Calculated properties

Within HSE06 hybrid DFT, Cs2RhBr4F2 [I4/mmm] is found to have a calculated least direct gap of 1.27 eV.
Li2AgCuBr4 [Pmn21] was studied in HSE06 hybrid DFT, where its calculated least direct gap equals 3.34 eV and its calculated band gap with spin-orbit coupling equals 3.32 eV.
Within HSE06 hybrid DFT, KPb2LaSe4 [P2/m] is found to have a calculated least direct gap of 1.85 eV, a calculated band gap with spin-orbit coupling of 1.34 eV and a calculated least direct gap with spin-orbit coupling of 1.34 eV.
Within HSE06 hybrid DFT, Sr4SnSe5 [I4] is found to have a calculated least direct gap of 2.53 eV, a calculated band gap with spin-orbit coupling of 2.45 eV and a calculated least direct gap with spin-orbit coupling of 2.48 eV.